Computed values

Compound  Space group  Case  Theory  Remark  Result
delafossite CuInO2  R-3m  -  r2SCAN  doubtful  mh* (harmonic average over directions) 3.304 mₑ
Ge3Si11  No. 160  -0.5% uniaxial strain along [0001]  GFN1-xTB (tight binding)  -  mh* (harmonic average over directions) 0.243 mₑ; strain-induced change in total energy 0.233 meV atom⁻¹; uniaxial stress (tension positive) -0.669 GPa
β-quartz germanium dioxide  -  -  LDA  doubtful  mh* (harmonic average over directions) 3.056 mₑ
SnSi3Ge4  No. 115  -  r2SCAN  -  mh* (harmonic average over directions) 0.125 mₑ
Rb6ClBr5  No. 12  +1% biaxial strain in the (100) plane, other dimensions held  r2SCAN  doubtful  mh* (harmonic average over directions) 1.257 mₑ
TiHfPb2O6  No. 123  -  PBE  -  mh* (harmonic average over directions) 0.464 mₑ
TiZrMg4O8  No. 12  -  r2SCAN  doubtful  mh* (harmonic average over directions) 1.886 mₑ
SnSrO2  No. 99  -  mBJ  -  mh* (harmonic average over directions) 0.709 mₑ
Mo4S3Se3Te2  No. 156  -  PBEsol  doubtful: the gap is so narrow that the bands may be inverted  mh* (harmonic average over directions) 0.939 mₑ
ZrHfS4  -  2D slab, +3% biaxial strain in its plane  r2SCAN  -  mh* (harmonic average over directions) 0.293 mₑ; strain-induced change in total energy 20.28 meV atom⁻¹; avg. in-plane σ2D (tension > 0) 2.697 N/m
sodium tetrahydroxyborate  No. 14  at 2 GPa  PBE+D3(BJ)  doubtful  mh* (harmonic average over directions) 7.090 mₑ
TlNaI2  P4/mmm  -  RPBE  doubtful  mh* (harmonic average over directions) 0.764 mₑ
PbCu2GeS4  No. 82  -2.4% biaxial strain in the (001) plane  WC  -  mh* (harmonic average over directions) 0.815 mₑ
B6P5N  Cm  +3% shear strain between [100] and [010]  LDA  -  mh* (harmonic average over directions) 0.324 mₑ
LiNbO3-type lithium tantalate  -  -2.4% biaxial strain in the (0001) plane  GLLB-SC  -  mh* (harmonic average over directions) 1.929 mₑ
TeSnO4  No. 65  -  PBEsol  -  mh* (harmonic average over directions) 0.604 mₑ; VRH shear modulus G 65.94 GPa; E_VRH 175.3 GPa
SnMgGe2O7  No. 5  -  PBEsol  doubtful  mh* (harmonic average over directions) 2.745 mₑ
Cs2LiLaI6  Fm-3m  -  PBEsol  doubtful  mh* (harmonic average over directions) 0.935 mₑ
high tridymite (silica)  -  -3% biaxial strain in the (11-20) plane, other dimensions held  PBE+D3(BJ)  doubtful  mh* (harmonic average over directions) 1.436 mₑ
Ge4S2SeTe  Pm  -  LDA  -  mh* (harmonic average over directions) 0.704 mₑ
In2Al3PAs4  Cm  -  r2SCAN  -  mh* (harmonic average over directions) 0.401 mₑ
CdPbS2  No. 156  -  PBEsol  doubtful  mh* (harmonic average over directions) 0.730 mₑ
yttrium(III) selenide  No. 62  +2% biaxial strain in the (001) plane  rev-vdW-DF2  -  mh* (harmonic average over directions) 0.500 mₑ; strain-induced change in total energy 7.031 meV atom⁻¹; average in-plane stress (σxx + σyy)/2 (tensile > 0) 2.292 GPa
PHF2  No. 19  -  r2SCAN+D3(BJ)  -  mh* (harmonic average over directions) 1.161 mₑ
BiSr2AsO6  No. 87  -1.5% biaxial strain in the (001) plane  PBE  doubtful  mh* (harmonic average over directions) 1.095 mₑ
Be2ZnCd3Se6  P1  -  PBEsol  -  mh* (harmonic average over directions) 0.271 mₑ
VCaAsO6  No. 8  +1% biaxial strain in the (001) plane  r2SCAN  doubtful  mh* (harmonic average over directions) 7.393 mₑ
titanium tetrabromide  No. 15  -1.2% biaxial strain in the (001) plane  PBE+D3(BJ)  -  mh* (harmonic average over directions) 0.879 mₑ; strain-induced change in total energy 0.889 meV atom⁻¹; average in-plane stress (σxx + σyy)/2 (tensile > 0) -0.311 GPa
GeSi5C6  No. 156  +3% uniaxial strain along [11-20]  PBEsol  -  mh* (harmonic average over directions) 0.578 mₑ; strain-induced change in total energy 12.41 meV atom⁻¹; uniaxial stress (tension positive) 12.47 GPa
Ga4Se3Te3  -  sheet, on the lattice of Sb4Se3Te3  revTPSS  doubtful: a control may not isolate what it is meant to, or may not be quite as described  mh* (harmonic average over directions) 0.442 mₑ
ZrHfCl8  No. 2  -3.6% biaxial strain in the (100) plane  PBE+D3(BJ)  doubtful  mh* (harmonic average over directions) 1.557 mₑ
GeTiO3  Pm-3m  -  optB86b-vdW  doubtful  mh* (harmonic average over directions) 1.504 mₑ